Formula; Symmetry; System; Functional; Lowest photon energy hν with α ≥ 10 μm⁻¹ [eV]; Reflectance at 589 nm [%]; Optical constant n at 589 nm; Im(ñ) at 589 nm; Optical constant n at 193 nm; Im(ñ) at 193 nm
Li₂TlAsS₄; I4̄2m; (100)-plane biaxial strain: +1.5%; DFT (PBEsol); 2.624; 25.39; 3.009; 0.241; 1.683; 2.030